DFT results

Task: estimate the HSE06 with spin–orbit coupling result for mobile holes (h⁺) in NASICON-type NaSn$_2$(PO$_4$)$_3$ (R$\bar{3}$) (remark: The holes are so heavy that they may hop rather than move in bands, which the calculation assumes).
Answer: 900 K Seebeck coefficient when doped to 1e+18 carriers per cubic centimeter 852 uV/K, 900 K Seebeck coefficient when doped to 1e+19 carriers per cubic centimeter 654 uV/K, 900 K Seebeck coefficient when doped to 1e+20 carriers per cubic centimeter 456 uV/K and 900 K Seebeck coefficient when doped to 1e+21 carriers per cubic centimeter 260 uV/K

Task: estimate the r2SCAN result for Ti$_2$Cu$_3$ (P4/nmm) (remark: has imaginary modes; without LO-TO splitting).
Answer: highest Γ-point phonon frequency 322 cm^-1